Computed values

When CoRu5Ir6 in No. 71 is calculated with DFT-r2SCAN, the volume per atom is 14 A^3/atom.